Calculated properties

PBEsol on HSE06 geometries run on IGZO (InGaZnO₄) [P2/m], Li-Mg pair (Li_Zn–Mg_Zn), Ga and Zn ordered in rows, charge +1, spin 1, about Cs symmetry, nucleus: Ga with 5 O at 1.87 to 2.12 Å, 1.92 Å from the atom with the most spin, mean of 2 alike (remark: the isotropic part lacks core polarization) finished: isotropic hf interaction constant a of ⁶⁹Ga = -34.4 MHz, ⁶⁹Ga anisotropic hyperfine parameter b (A∥ = a + 2b) = -0.49 MHz
ωB97X-D3(BJ) run on saddle point for the gas-phase SiH(CH₃)(OCH₃)₂ + CH₃OH → SiH(OCH₃)₃ + CH₄ protonolysis reaction, singlet path finished: absolute value of the imaginary frequency = 1270 1/cm, internuclear distance R(Si–H) of the additional bond between the two reactant fragments = 1.84 Å, order of the additional silicon-hydrogen bond between the two reacting species from Mayer analysis = 0.15, Hirshfeld fragment charge (first reactant) = -0.11 e
r2SCAN run on cobalt disilicide (CoSi₂) [Fm3̄m], Sb diffusion by exchange with a vacancy, on Si's site, paired with a vacancy of Si finished: Bader charge on Sb at the saddle point = 0.32 e, m_Sb at the TS = 0 μB, relaxation volume at the saddle point = 6.8 Å^3, minimum Sb-Co distance at the transition state = 2.40 Å, minimum Sb-Si distance at the transition state = 2.74 Å
PBEsol on HSE06 geometries run on diamond cubic silicon, Au-Li pair (Au_Si–Liᵢ), charge 0, spin 1, about C3v symmetry, nucleus: Si with 4 Si at 2.33 to 2.36 Å, 3.8 Å from the atom with the most spin, mean of 3 alike (remark: the ground state is unsure) finished: net unpaired spin inside the atomic Voronoi polyhedron = 0.024 electrons